Relaxed structures from a DFT study of Hf(NMe2)4 adsorbed on fluorinated hexagonal La2O3(0001), with 15.0 F per nm²

They can include metastable forms and reference structures, such as a clean host or a free molecule. Learned potentials proposed many of the starting structures, and made any amorphous part.

A slab (C8F18H24HfLa36N4O45), relaxed in r2SCAN+rVV10 with the first 45 atoms held:
136
Lattice="11.7859 0 0 -5.893 10.2069 0 0 0 35" pbc="T T F"
O 1.963 1.134 5
O 5.891 1.134 5
O 9.82 1.134 5
O -0.001 4.536 5
O 3.927 4.536 5
O 7.856 4.536 5
O -1.966 7.938 5
O 1.963 7.938 5
O 5.891 7.938 5
La -0.001 2.267 5.603
La 3.928 2.267 5.603
La 7.856 2.267 5.603
La -1.965 5.67 5.603
La 1.963 5.67 5.603
La 5.892 5.67 5.603
La -3.93 9.072 5.603
La -0.001 9.072 5.603
La 3.928 9.072 5.603
O 3.926 0 7.106
O 7.855 0 7.106
O 11.784 0 7.106
O 1.962 3.402 7.106
O 5.891 3.402 7.106
O 9.82 3.402 7.106
O -0.002 6.805 7.106
O 3.926 6.805 7.106
O 7.855 6.805 7.106
La 1.96 1.131 8.585
La 5.888 1.131 8.585
La 9.817 1.131 8.585
La -0.005 4.533 8.585
La 3.924 4.533 8.585
La 7.853 4.533 8.585
La -1.969 7.936 8.585
La 1.96 7.936 8.585
La 5.888 7.936 8.585
O -0.004 2.265 9.241
O 3.924 2.265 9.241
O 7.853 2.265 9.241
O -1.968 5.668 9.241
O 1.96 5.668 9.241
O 5.889 5.668 9.241
O -3.933 9.07 9.241
O -0.004 9.07 9.241
O 3.924 9.07 9.241
O 2.006 1.106 10.955
O -2.027 7.897 10.988
O 5.889 7.986 10.96
O 9.707 1.036 11.096
O 5.885 1.281 11.116
O 3.964 4.53 11.139
O -0.008 4.584 11.118
O 1.978 7.905 11.14
O 7.921 4.484 11.169
La 0.009 2.183 11.72
La 7.895 2.243 11.724
La 3.814 2.265 11.665
La -1.919 5.728 11.72
La 3.952 8.968 11.702
La -3.939 9.087 11.718
La -0.091 9.101 11.729
La 1.986 5.635 11.775
La 5.942 5.799 11.752
O 1.694 3.027 13.15
O 4.439 6.854 13.225
O -0.258 7.212 13.224
O 0.284 0.001 13.364
O -4.084 7.28 13.392
O -2.113 10.052 13.375
O -1.381 2.905 13.467
O 1.175 9.979 13.521
F 6.133 4.584 13.861
F 4.304 2.631 14.06
F -2.139 5.396 14.237
O 1.976 5.693 14.214
F 3.635 9.266 14.155
F 7.756 2.487 14.264
La 2.133 1.211 14.711
La -2.086 7.849 14.74
La 0.127 4.321 14.777
La 1.602 7.909 14.795
La 5.813 8.15 14.786
La 9.887 1.266 15.039
La 5.879 1.037 15.07
La 3.958 4.911 15.148
La 7.824 4.577 15.649
F -3.927 9.188 15.613
F 0.176 2.11 15.781
F 2.247 3.488 15.876
F -0.147 6.417 15.921
F 3.626 7.222 15.943
F -0.256 9.024 15.873
F 7.915 0.567 16.235
F 5.86 3.277 16.165
F 5.942 6.022 16.207
F 5.163 9.866 16.248
F 3.872 0.955 16.267
F 9.764 3.425 16.252
F -3.261 6.658 16.386
H 3.243 2.919 17.825
H 1.733 4.921 17.791
H 2.452 6.543 17.811
N 3.847 4.961 17.925
H -5.112 9.696 18.054
H 6.864 2.572 18.152
C 2.536 5.536 18.219
H -3.944 8.385 18.179
H 4.194 9.092 18.168
H 8.605 2.817 18.334
N 7.463 4.603 18.256
H 4.872 3.163 18.407
C 3.862 3.581 18.436
H -2.283 5.185 18.506
Hf 5.706 5.816 18.521
C 7.618 3.195 18.633
N 5.851 7.823 18.552
C -4.857 8.791 18.615
H -3.447 6.452 18.839
C 8.511 5.376 18.939
C 4.573 8.407 18.934
H 3.817 7.626 19.088
H 2.353 5.588 19.303
H 3.497 3.538 19.47
H 7.541 3.057 19.718
H -4.649 9.087 19.656
H 4.652 8.954 19.885
H 8.546 5.133 20.008
H 5.473 3.465 20.57
N 5.619 5.577 20.556
H 5.899 7.603 21.059
C 5.537 4.308 21.256
C 5.764 6.637 21.538
H 6.419 4.15 21.895
H 4.656 4.266 21.915
H 6.636 6.456 22.185
H 4.886 6.697 22.2

A slab (C8F18H24HfLa36N4O45), relaxed in r2SCAN+rVV10 with the first 45 atoms held:
136
Lattice="11.7859 0 0 -5.893 10.2069 0 0 0 35" pbc="T T F"
O 1.963 1.134 5
O 5.891 1.134 5
O 9.82 1.134 5
O -0.001 4.536 5
O 3.927 4.536 5
O 7.856 4.536 5
O -1.966 7.938 5
O 1.963 7.938 5
O 5.891 7.938 5
La -0.001 2.267 5.603
La 3.928 2.267 5.603
La 7.856 2.267 5.603
La -1.965 5.67 5.603
La 1.963 5.67 5.603
La 5.892 5.67 5.603
La -3.93 9.072 5.603
La -0.001 9.072 5.603
La 3.928 9.072 5.603
O 3.926 0 7.106
O 7.855 0 7.106
O 11.784 0 7.106
O 1.962 3.402 7.106
O 5.891 3.402 7.106
O 9.82 3.402 7.106
O -0.002 6.805 7.106
O 3.926 6.805 7.106
O 7.855 6.805 7.106
La 1.96 1.131 8.585
La 5.888 1.131 8.585
La 9.817 1.131 8.585
La -0.005 4.533 8.585
La 3.924 4.533 8.585
La 7.853 4.533 8.585
La -1.969 7.936 8.585
La 1.96 7.936 8.585
La 5.888 7.936 8.585
O -0.004 2.265 9.241
O 3.924 2.265 9.241
O 7.853 2.265 9.241
O -1.968 5.668 9.241
O 1.96 5.668 9.241
O 5.889 5.668 9.241
O -3.933 9.07 9.241
O -0.004 9.07 9.241
O 3.924 9.07 9.241
O 2.001 1.09 10.952
O -2.032 7.889 10.98
O 5.874 7.99 10.98
O 9.711 1.054 11.131
O 5.891 1.279 11.095
O 3.964 4.533 11.128
O -0.007 4.577 11.106
O 1.981 7.903 11.147
O 7.944 4.482 11.155
La 7.864 2.242 11.732
La 3.81 2.268 11.662
La -1.903 5.732 11.737
La 5.962 5.779 11.707
La 3.934 8.99 11.677
La -3.93 9.082 11.718
La -0.099 9.113 11.735
La 0.039 2.207 11.767
La 1.969 5.619 11.778
O 1.837 2.997 13.122
O 4.422 6.713 13.246
O -0.285 7.272 13.223
O 0.289 0.005 13.389
O -4.06 7.233 13.414
O -2.142 9.983 13.367
O 1.183 10.006 13.512
O -1.235 2.895 13.592
F 6.159 4.349 13.655
F 4.358 2.525 14.059
F 3.644 9.208 14.133
F -2.104 5.373 14.25
O 1.91 5.674 14.209
F 7.857 2.438 14.299
La 2.198 1.194 14.715
La -2.06 7.846 14.745
La 5.813 8.152 14.742
La 1.611 7.908 14.803
La 3.995 4.922 14.904
La 0.145 4.308 15.048
La 5.952 1.038 15.133
La 9.969 1.21 15.06
La 7.8 4.538 15.579
F -3.929 9.105 15.647
F 0.262 2.006 15.845
F 2.389 3.49 15.899
F 6.008 6.043 15.896
F -0.18 6.534 15.87
F -0.229 9.04 15.888
F 3.571 7.073 15.957
F 7.985 0.462 16.227
F 5.864 3.297 16.16
F 3.911 0.894 16.266
F 9.754 3.367 16.268
F 5.141 9.746 16.308
F -2.809 6.371 16.611
H 2.092 5.008 17.683
N 0.02 4.603 17.913
H 1.065 6.446 17.86
H -2.122 9.378 17.907
H 1.132 2.797 17.975
H -3.455 8.224 17.98
N 8.036 4.488 18.144
C 1.207 5.418 18.191
H 8.686 2.48 18.296
H -0.588 2.608 18.295
H 6.928 2.687 18.313
H 7.077 6.363 18.394
C 0.269 3.264 18.461
H 5.991 4.976 18.485
Hf -1.831 5.523 18.47
C -2.578 8.585 18.515
C 7.878 3.125 18.651
C 6.998 5.33 18.747
N -1.642 7.514 18.792
H 0.129 8.671 18.862
H 1.447 5.433 19.265
H -2.926 9.057 19.447
H 0.48 3.305 19.537
C -0.489 8.026 19.506
H 7.873 3.096 19.747
H 7.073 5.337 19.844
H 0.139 7.216 19.882
H -1.581 3.027 20.332
H -0.793 8.629 20.375
N -1.852 5.125 20.482
C -1.712 3.808 21.08
H -2.331 7.07 21.126
C -2.152 6.079 21.536
H 9.188 3.545 21.678
H -0.847 3.765 21.759
H -3.048 5.776 22.098
H -1.33 6.145 22.265

A slab (C8F18H24HfLa36N4O45), relaxed in r2SCAN+rVV10 with the first 45 atoms held:
136
Lattice="11.7859 0 0 -5.893 10.2069 0 0 0 35" pbc="T T F"
O 1.963 1.134 5
O 5.891 1.134 5
O 9.82 1.134 5
O -0.001 4.536 5
O 3.927 4.536 5
O 7.856 4.536 5
O -1.966 7.938 5
O 1.963 7.938 5
O 5.891 7.938 5
La -0.001 2.267 5.603
La 3.928 2.267 5.603
La 7.856 2.267 5.603
La -1.965 5.67 5.603
La 1.963 5.67 5.603
La 5.892 5.67 5.603
La -3.93 9.072 5.603
La -0.001 9.072 5.603
La 3.928 9.072 5.603
O 3.926 0 7.106
O 7.855 0 7.106
O 11.784 0 7.106
O 1.962 3.402 7.106
O 5.891 3.402 7.106
O 9.82 3.402 7.106
O -0.002 6.805 7.106
O 3.926 6.805 7.106
O 7.855 6.805 7.106
La 1.96 1.131 8.585
La 5.888 1.131 8.585
La 9.817 1.131 8.585
La -0.005 4.533 8.585
La 3.924 4.533 8.585
La 7.853 4.533 8.585
La -1.969 7.936 8.585
La 1.96 7.936 8.585
La 5.888 7.936 8.585
O -0.004 2.265 9.241
O 3.924 2.265 9.241
O 7.853 2.265 9.241
O -1.968 5.668 9.241
O 1.96 5.668 9.241
O 5.889 5.668 9.241
O -3.933 9.07 9.241
O -0.004 9.07 9.241
O 3.924 9.07 9.241
O 2 1.097 10.965
O -2.032 7.904 10.977
O 5.878 7.992 10.98
O 9.72 1.044 11.114
O 5.878 1.277 11.108
O 3.936 4.532 11.127
O 0.008 4.576 11.11
O 1.992 7.895 11.122
O 7.95 4.478 11.152
La 7.869 2.235 11.702
La 3.811 2.275 11.667
La -1.895 5.742 11.7
La 5.948 5.772 11.7
La 3.933 8.983 11.683
La -3.93 9.082 11.71
La -0.075 9.087 11.749
La 0.03 2.211 11.763
La 1.964 5.644 11.829
O 1.776 3.035 13.167
O -0.257 7.227 13.204
O 4.44 6.691 13.253
O -4.054 7.112 13.379
O -2.144 10.01 13.359
O -5.594 10.182 13.384
O 1.191 9.972 13.516
O -1.278 2.86 13.585
F 6.139 4.222 13.562
F 4.296 2.546 14.1
F 3.652 9.181 14.139
F 7.857 2.369 14.225
F -1.986 5.35 14.188
O 1.939 5.702 14.33
La 2.184 1.173 14.721
La -2.067 7.8 14.723
La 5.823 8.125 14.736
La 0.169 4.288 15.013
La 3.985 4.892 14.993
La 1.627 7.946 14.978
La 5.928 1.034 15.06
La 9.94 1.188 15.058
La 7.846 4.589 15.285
F -3.914 9.112 15.614
F 0.222 2.001 15.833
F 6.018 5.96 15.769
F -0.344 9.056 15.805
F 2.341 3.456 15.936
F -0.19 6.502 15.924
F 3.689 7.117 15.966
F 7.943 0.296 16.163
F 6.098 3.245 16.155
F 3.913 0.949 16.283
F 9.567 3.311 16.259
F 5.141 9.726 16.311
F -3.145 6.44 16.383
H 4.375 2.926 17.699
N 0.349 4.462 17.936
H -1.747 4.828 17.906
H 3.146 9.28 17.884
H 1.063 2.47 18.024
H 5.264 6.53 18.033
N 1.642 7.772 18.018
H 0.629 9.625 18.034
H 5.957 4.912 18.074
N 3.846 4.959 18.09
H -0.426 8.218 18.104
H -0.672 2.633 18.228
H -0.779 6.245 18.221
C 3.838 3.53 18.434
C -0.845 5.173 18.419
Hf 1.956 5.747 18.38
H 3.74 7.712 18.358
C 0.528 8.615 18.444
C 0.292 3.096 18.465
H 2.821 3.136 18.474
C 5.139 5.535 18.452
C 2.894 8.394 18.473
H 4.302 3.357 19.413
H -0.993 5.015 19.495
H 5.256 5.594 19.543
H 0.505 8.716 19.538
H 2.828 8.681 19.532
H 0.405 3.09 19.56
N 1.892 5.743 20.403
H 0.071 6.815 20.484
H 3.688 4.714 20.789
C 0.83 6.398 21.146
C 2.869 5.195 21.32
H 0.327 5.693 21.824
H 1.224 7.219 21.762
H 2.415 4.447 21.986
H 3.298 5.98 21.959
